Formula & Space group & Case & Theory & Remark & Result \\
\hline
amorphous InGaZnO4 with 6.9 OH per nm² & - & reaction OH* + aniline → NHPh* + H2O (surface group's replacement), 1.16 nm² cell & r2SCAN+rVV10 & one patch of a glass that a learned potential made & ΔZPE‡ relative to the adsorbed pre-reaction complex -0.04 eV; ΔZPE (separated reactants → transition state) 0.05 eV; ZPE correction to E_ads (before reaction) 0.08 eV \\
Co(tmeda)Cl2 adsorbed on Co/Si-terminated CoSi(100) precovered with 6.4 Cl per nm² & - & 1.56 nm² cell, tmeda: tetramethylethylenediamine & optB88-vdW//rev-vdW-DF2 & the same calculation in rev-vdW-DF2 missed its lab check on clean surfaces & adsorption energy E_ads (negative = bound) -1.42 eV \\
amorphous In-Zn oxide (In:Zn = 5:1) & - & O atom (bonded to 3 In and 1 Zn; 3.66 Å from the defect) at interstitial H (charge +1; as a hydroxyl; nearest metals In at 2.6 Å, In at 2.7 Å, In at 2.8 Å, In at 2.9 Å and In at 3.0 Å) & HSE06 on r2SCAN geometries & such values missed their lab check; a learned potential made the glass & C_Q (e²qQ/h) of ¹⁷O -2.21 MHz \\
Ga dangling bond with As_3 back-bonding and an added Cl, near the Al2O3-on-In0.5Ga0.5As(110) interface & - & 1.1 Å beneath interface 1 in In0.5Ga0.5As, upper (110) In0.5Ga0.5As–Al2O3 interface & HSE06 & one site in one model; the site was built around H, so may be tight; a lower structure may be missing; the passivant also bonds to other atoms; not checked against measurements & energy change upon passivation, with atoms supplied by or released as Cl2 molecules and the Fermi energy at the center of the In0.5Ga0.5As bandgap (negative when exothermic) -1.59 eV; passivation reaction energy (negative if exothermic) from HCl, releasing 1/2 H2, Fermi level at mid-gap of In0.5Ga0.5As -0.61 eV \\
intermetallic OsAl & Pm-3m & V_Os–Ar complex, Ar coordinated by 8 Al and 6 Os & r2SCAN & rough, from a coarse k-mesh & defect relaxation volume 11.7 Å^3 \\
amorphous In-Ga-Zn oxide (In:Ga:Zn = 2:3:1) & - & In atom (neighbours O at 2.08, 2.10, 2.13, 2.19 and 2.31 Å; nearest metal Ga at 3.03 Å; 5.51 Å from the defect) at an O vacancy holding one H (charge 0; as H on metal; the missing O was bonded to 1 In and 2 Ga; nearest metals Ga at 1.8 Å, Ga at 2.0 Å, In at 2.5 Å, In at 2.6 Å and Ga at 3.5 Å) & HSE06 on r2SCAN geometries & a learned potential made the glass; it may ionize in a larger cell; this form is never the stable one in HSE06 & atomic s spin population ρ_s in the PAW sphere 0.011 electrons; p-orbital spin population in the atom's PAW sphere 0.002 electrons; d contribution to the atomic spin moment inside the PAW sphere 0.000 electrons \\
rock-salt PbSe & Fm-3m & interstitial Si, in the growth that favours it most, with chemical potentials relative to the elements of 0 eV for Si & r2SCAN+rVV10 with HSE06 band edges & a lower state may be missing; not checked against measurements & ΔE_f(q = +4) with the Fermi energy at the VBM 0.44 eV; ΔE_f(q = +2) with the Fermi energy at the VBM 1.29 eV; midgap formation energy 1.88 eV \\
fluorinated rutile GeO2 (110) facet (initially 5.6 bridging and 5.6 terminal F/nm²) at a surface uptake of 7.5 HF/nm² & - & removal of one surface atom as GeF4(g), 1.07 nm² surface cell & RPBE//r2SCAN+rVV10 & not checked against measurements; a rebuilt layer, which a real surface needn't reach; an upper bound; sensitive to the slab's thickness & minimum removal energy over the sites sampled, any ligands coming from the surface -0.56 eV \\